{"compound": "tantalum molybdenum nitride TaMoN", "space_group": "P4/nmm", "method": "r2SCAN", "critical temperature Tc (Coulomb pseudopotential μ* = 0.10) [K]": 1.1, "critical temperature Tc (Coulomb pseudopotential μ* = 0.16) [K]": 0.17}
{"compound": "Au2Ba4AsP", "space_group": "P2/m", "method": "r²SCAN and r²SCAN+rVV10", "clamped-ion dielectric permittivity ε(∞)": 9.95, "ε0 − ε∞": 6.96, "refractive index n": 3.15, "refractive index anisotropy (Δn)": 0.134, "R (below Eg)": 0.269, "high-frequency polarizability α∞ [Å³ per formula unit]": 52.0}
{"compound": "barium strontium scandium oxide Ba2SrSc2O6", "space_group": "I4/mmm", "system": "evaluated at temperature T = 300 K", "method": "r2SCAN", "a-axis lattice thermal conductivity [W m-1 K-1]": 4.8, "κL,b [W m-1 K-1]": 4.8, "κph ∥ c [W m-1 K-1]": 2.5}
{"compound": "chromium vanadium oxide CrVO3", "space_group": "R3c", "system": "evaluated at temperature T = 600 K", "method": "r²SCAN+U", "upper cut-off frequency enclosing 50% of the integrated spectral thermal conductivity κ(ω) [cm⁻¹]": 119, "upper cut-off frequency enclosing 90% of the integrated spectral thermal conductivity κ(ω) [cm⁻¹]": 277}